DFT results

isolated Ru adatom on O-terminated TiN(111) (a full O monolayer in place of the next N layer)
functional: r2SCAN+rVV10
remark: an idealized termination
closest O separation at the energetically most favourable adsorption site: 2.10 Å
vertical adatom height in the most favourable adsorption site, referenced to the clean surface's outermost atom: 1.04 Å
QTAIM (Bader) charge at the minimum-energy site: 0.64 e
size of the adatom's Hirshfeld spin moment at its lowest-energy binding site: 1.98 Bohr magnetons